Calculated properties

When a neutral Se vacancy (6-fold site) in GeSb2Se2Te2 [R3m] (28-atom cell) is calculated with rVV10, the mean outward shift of the defect site's first shell of neighbours is -0.067 Å and the largest shift of a host atom is 0.127 Å.
When scheelite-type silver(I) perrhenate(001) surface (11.6 Å film) is calculated with PW91 (remark: doubtful: it includes the strain energy of another functional's geometry), the surface energy is 0.2 J/m².
We ran PBEsol on CeIr2P2(100) surface [P4/nmm] (6.2 Å film) and found that its surface energy is 1.6 J/m².
We ran LDA on the neutral Br self-interstitial in rubidium bromide [P4/mmm] (under +1% of biaxial strain in the (001) plane, 32-atom cell) and found that its net spin moment of the cell is 1 μB and its largest spin moment on one atom is 0.305 μB.
When Hg3ZnCdSeTe4 [Cm] is calculated with PBE, the energy of mixing from Hg3Zn2SeTe4 and Hg3Cd2SeTe4 in the Cm structure is -2.492 meV/atom.
We ran PBE on Sr2ScRuO6 [R-3] and found that its magnetic moment is 0.3 μB per atom.
We ran rigid-ion Morse (force field) on cobalt metastannate [R-3] and found that its volume is 11 Å³ per atom.
We ran PET-OMAD-S+D3(BJ) (machine-learned potential) on a sheet of InSe [R3m] (2 layers) and found that its cleavage energy is 0.5 J/m².
We ran PBEsol on the (010) surface of Cd3S2Se [Imm2] (18.8 Å film) and found that its electron affinity is 4.7 eV.
We ran PBE+D3(BJ) on VNbS4 [Pm] and found that its mean spacing of the layers is 5.805 Å.
When HfZrSi2 [P21/c] is calculated with PBEsol, the lattice constant a is 6.452 Å, the lattice constant b is 6.882 Å, the lattice constant c is 6.453 Å, the density is 7.969 g/cm³, the mean distance to the nearest neighbour is 2.576 Å and the β of the conventional cell is 108.6 °.
We ran LDA on zirconium(IV) carbide [P63/mmc] and found that its theoretical band gap is 0.0 eV.
When Ga3NAs2(100) surface [I-4m2] (5.7 Å film) is calculated with RPBE (remark: doubtful: it includes the strain energy of another functional's geometry), the surface energy is 0.5 J/m².
We ran LDA on CaZrAl2Pb2(100) surface [I4mm] (4.3 Å film) and found that its mean distance to the nearest neighbour is 2.884 Å, its distance between the film's outermost nuclei is 3.719 Å and its shortest distance between two atoms is 2.784 Å.
We ran PBE on a 2D form of 2H-tantalum disulphide (1 layer) and found that its density of states within about 0.2 eV of the Fermi level is 0.754 states/eV per atom.
When a (001)-oriented slab of zirconium(IV) silicate (about 13 Å thick, with Se for the outermost O) is calculated with HSE06@PBE, the theoretical smallest direct gap is 1.816 eV.
We ran r2SCAN+D3(BJ) on a 2D form of TiPtSe3Te [Pm] (2 layers) and found that its cleavage energy is 0.5 J/m².
When the (110) surface of In2BrI [Amm2] (9.8 Å film) is calculated with HSE06, the ionization energy is 5.1 eV.
We ran MACE-MPA-0+D3(BJ) (machine-learned potential) on Lu substituting for Ca in CsCaH3 [R-3m] (under -1% of biaxial strain in the (111) plane (on the ordered crystal's own axes), 1 in 7) and found that its substitution energy is 0.2 eV.
When a 2D form of β-gallium monosulfide (2 layers) is calculated with PET-OMat-S+D3(BJ) (machine-learned potential), the cleavage energy is 0.3 J/m².
When the (100) surface of CaFe2PAs [I4mm] (3.9 Å film) is calculated with LDA (remark: doubtful: it includes the strain energy of another functional's geometry), the surface energy is 1.8 J/m².
We ran HSE06 on Y3TaO7 [Cmcm] and found that its theoretical band gap is 5.0 eV.
We ran SevenNet-l3i5 (machine-learned potential) on CsKAs2F12 [P-1] and found that its formation energy is -2.5 eV per atom.
We ran LDA on the (11-20) surface of NaCrS2 [P-3m1] (7.0 Å film) and found that its work function is 4.1 eV.